Computed values

With PBEsol on HSE06 geometries, we obtain for the Co_In defect in cubic indium oxide (charge +1, spin 1/2, on the In site with 6 O at a mean 2.18 Å, about S6 symmetry, nucleus: In with 6 O at 2.12 to 2.27 Å, 3.3 Å from the atom with the most spin, mean of 6 alike) (remark: the isotropic part lacks core polarization) a ¹¹⁵In isotropic hyperfine constant of -7.88 MHz and a ¹¹⁵In anisotropic HF coupling A_aniso (A∥ = A_iso + 2A_aniso) of 1.84 MHz.